First-principles data

hexagonal GaLu3N6Y2 [P-6m2] | PBEsol | bulk modulus B: 144 GPa
rhombohedral Hf2RuTi2 [R-3m] | HISS | bulk modulus B: 157 GPa
Pd6Te3Se [R3] | PET-OMat-S (machine-learned potential) | bulk modulus B: 82 GPa
rhombohedral Al2Bi3Ga3P2 [R3m] | PBEsol | bulk modulus B: 53 GPa
orthorhombic BaCaF4 [Cmcm] | PET-MAD-S 1.6 (machine-learned potential) | bulk modulus B: 46 GPa
tetragonal GaHf2In [P4/mmm] | HISS | bulk modulus B: 115 GPa
ScHfAl4 [F-43m] | PET-OMat-S (machine-learned potential) | bulk modulus B: 104 GPa
cubic magnesium hexafluorogermanate [Fm-3m] | SOGGA | bulk modulus B: 85 GPa
monoclinic Cu2O2Sn [C2/c] | PBEsol | bulk modulus B: 71 GPa
tetragonal GaNb2Sb3 [P-4m2] | PBEsol | bulk modulus B: 127 GPa
trigonal SeTe7Zn8 [P3m1] | PBEsol | bulk modulus B: 51 GPa
YNiSiN [P4/nmm] | r²SCAN | bulk modulus B: 163 GPa
triclinic Ag2In2S3Se3Zn2 [P1] | SevenNet-0+D3(BJ) (machine-learned potential) | bulk modulus B: 56 GPa
trigonal AlAsIn2P2 [P-3m1] | PBEsol | bulk modulus B: 86 GPa
monoclinic Cu4GeS6Sn [Cm] | PBEsol | bulk modulus B: 82 GPa
triclinic Au2BaO3SeSi [P1] | SevenNet-0 (machine-learned potential) | bulk modulus B: 20 GPa
rhombohedral Hg4MgS4Se [R3m] | PBEsol | bulk modulus B: 57 GPa
orthorhombic AlAs2Ga2P [Imm2] | PBEsol | bulk modulus B: 75 GPa
orthorhombic C2N4NbTa5 [Amm2] | PBEsol | bulk modulus B: 310 GPa
orthorhombic AsIn3P2 [Imm2] | PET-MAD-S 1.6 (machine-learned potential) | bulk modulus B: 61 GPa
NaAlGeO4 [I-4] | SevenNet-l3i5 (machine-learned potential) | bulk modulus B: 50 GPa
trigonal In4NP2Sb [P3m1] | PBEsol | bulk modulus B: 64 GPa
orthorhombic Au3La2Si [Pmm2] | PBEsol | bulk modulus B: 88 GPa
orthorhombic CNTi2V2 [Imm2] | PBEsol | bulk modulus B: 202 GPa